Computed values

amorphous InGaZnO₄, interstitial H (charge 0; as H on metal; nearest metals Zn at 1.7 Å, Ga at 2.2 Å, Zn at 2.8 Å, Ga at 2.8 Å and Ga at 3.0 Å) by HSE06 on r2SCAN geometries (remark: not checked against measurements; a learned potential made the glass; this form is never the stable one in HSE06) -> root-mean-square width of the entire electron spin resonance spectrum arising from indium, gallium and hydrogen hyperfine interactions 16.0 mT, root-mean-square width of the entire electron spin resonance spectrum arising from indium, gallium and hydrogen hyperfine interactions (neglecting the nucleus that broadens it most) 4.0 mT, fractional spin participation ratio in a supercell of approximately 170 atoms 0.029